{"compound": "(20-21)-oriented Nb2SiC surface", "space_group": "P6_3/mmc", "method": "r²SCAN", "γ_surf [J/m^2]": 2.2}
{"compound": "(114)-oriented Ca3Mg8RuRh3 surface", "space_group": "I4/mmm", "method": "r²SCAN", "remark": "perhaps lowered by a distortion", "γ_surf [J/m^2]": 1.0}
{"compound": "(10-11)-oriented Bi2O3 surface", "space_group": "R3", "method": "r²SCAN", "γ_surf [J/m^2]": 0.4}
{"compound": "(0001)-oriented V5B12 surface", "space_group": "P6/mmm", "method": "GGA-PBEsol", "γ_surf [J/m^2]": 1.7}
{"compound": "(01-15)-oriented Ga2GeSiSe2 surface", "space_group": "R3m", "method": "r2SCAN+rVV10", "remark": "may be polar", "γ_surf [J/m^2]": 1.0}
{"compound": "(100)-oriented Lu2Ge2O7 surface", "space_group": "P4_12_12", "method": "r²SCAN", "γ_surf [J/m^2]": 1.6}
{"compound": "LiMg2AsI2", "space_group": "P-3m1", "system": "(01-12) surface", "method": "r2SCAN+rVV10", "γ_surf [J/m^2]": 0.4}
{"compound": "(211)-oriented CsInH4 surface", "space_group": "Pnma", "method": "r²SCAN", "γ_surf [J/m^2]": 0.1}